Calculated properties

1. rearranged OH-bearing amorphous InGaZnO4 slab with 5.2 F atoms per nm² in place of OH, removal of one surface atom as InF3(g), 1.16 nm² surface cell: r2SCAN+rVV10 (remark: not checked against measurements; an upper bound; one patch of a glass that a learned potential made) E_removal (easiest site found, any ligands from the surface) 5.35 eV
2. Si(110), H-capped at every top Si atom, with F in place of 9.6 H per nm², removal of one surface atom as SiF2(g), 1.25 nm² surface cell: HSE06//r2SCAN+rVV10 (remark: not checked against measurements; an upper bound) E_removal (easiest site found, any ligands from the surface) 3.23 eV
3. hydroxylated (-111) surface of monoclinic HfO2 (2.3 μ1-OH and 2.3 bridging OH per nm²) with 3.1 HCl per nm² adsorbed, removal of one surface atom as H2O(g), 1.31 nm² surface cell: HSE06//r2SCAN+rVV10 (remark: not checked against measurements; a rebuilt layer, which a real surface needn't reach; an upper bound) E_removal (easiest site found, any ligands from the surface) 1.06 eV
4. initially unpassivated copper (110) surface with fluorine adsorbed to an areal density of 11.2 atoms/nm², removal of one surface atom as CuF(g), 0.72 nm² surface cell: RPBE//r2SCAN+rVV10 (remark: not checked against measurements; a rebuilt layer, which a real surface needn't reach; an upper bound) E_removal (easiest site found, any ligands from the surface) 2.09 eV
5. initially bare Si0.5Ge0.5(100), with buckled dimers (p(2×2)), after adsorbing 16.3 F per nm², removal of one surface atom as SiF3(g), 1.23 nm² surface cell: HSE06//r2SCAN+rVV10 (remark: not checked against measurements; a rebuilt layer, which a real surface needn't reach; an upper bound; one random arrangement of the alloy) E_removal (easiest site found, any ligands from the surface) 2.58 eV
6. initially unpassivated aluminum (100) surface with hydrogen adsorbed to an areal density of 9.4 atoms/nm², removal of one surface atom as Al(g), 1.27 nm² surface cell: rev-vdW-DF2//r2SCAN+rVV10 (remark: not checked against measurements; an upper bound) E_removal (easiest site found, any ligands from the surface) 3.92 eV
7. OH-terminated MgO(111) (initial bridging hydroxyl density 13.1 nm⁻²) with 6.6 OH/nm² exchanged for Cl, removal of one surface atom as MgCl2(g), 0.92 nm² surface cell: rev-vdW-DF2//r2SCAN+rVV10 (remark: not checked against measurements; an upper bound) E_removal (easiest site found, any ligands from the surface) 2.98 eV
8. hydroxyl-covered β-Ga2O3(010) (terminal OH: 5.8/nm², bridging OH: 5.8/nm²) after an uptake of 5.8 HCl/nm², removal of one surface atom as GaCl3(g), 1.37 nm² surface cell: HSE06//r2SCAN+rVV10 (remark: not checked against measurements; a rebuilt layer, which a real surface needn't reach; an upper bound) E_removal (easiest site found, any ligands from the surface) 1.67 eV
9. InP(110) surface carrying 1.4 adsorbed fluorine atoms per nm², with no adsorbates beforehand, removal of one surface atom as InF(g), 1.47 nm² surface cell: r2SCAN+rVV10 (remark: not checked against measurements; an upper bound) E_removal (easiest site found, any ligands from the surface) 2.77 eV
10. a-Si3N4 with mixed NH2/NH termination (restructured, HCl uptake of 3.4 molecules nm⁻²), removal of one surface atom as SiCl4(g), 1.16 nm² surface cell: HSE06//r2SCAN+rVV10 (remark: not checked against measurements; a rebuilt layer, which a real surface needn't reach; an upper bound; one patch of a glass that a learned potential made) E_removal (easiest site found, any ligands from the surface) 3.72 eV
11. initially clean Ge(100)-p(2×2) with buckled dimers after adsorption of 6.3 N atoms per nm², removal of one surface atom as Ge(g), 1.28 nm² surface cell: RPBE//r2SCAN+rVV10 (remark: not checked against measurements; a rebuilt layer, which a real surface needn't reach; an upper bound) E_removal (easiest site found, any ligands from the surface) 4.43 eV
12. Mo(110)-(2×1)-O (0.5 ML, threefold hollow sites) after adsorption of 14.3 Cl atoms/nm², removal of one surface atom as MoCl2(g), 1.12 nm² surface cell: rev-vdW-DF2//r2SCAN+rVV10 (remark: not checked against measurements; a rebuilt layer, which a real surface needn't reach; an upper bound) E_removal (easiest site found, any ligands from the surface) 3.61 eV